First-principles data

formula & space group & system & method & result \\
\hline
In4GaAlSb6 & C2, monoclinic & Sn incorporated on the In sublattice (Sn_In) (site 1 of 4), x_Sn = 25% & r2SCAN meta-GGA & lattice constant a 8.112 Å; lattice constant b 24.25 Å; lattice constant c 3.230 Å; mean distance from the doped site to its 6 nearest neighbours 3.088 Å; change in volume per atom 0.687 % \\
RbCdGeAs2 & P-1 & (010) surface, 15.6 Å film & HSE06 hybrid DFT & ionization potential 4.0 eV \\
Cu$_5$Ag$_4$ & P3m1, No. 156 & magnesium substituting for silver ($\mathrm{Mg_{Ag}}$) (site 2 of 4), 6.25% Mg substitution & mBEEF & density of states within about 0.4 eV of the Fermi level 0.273 states/eV per atom \\
MgV4AlC2 & P-6m2 & Pb substituting for Al, 1 in 4 & v2-sregTM & density of states within about 0.4 eV of the Fermi level 0.655 states/eV per atom \\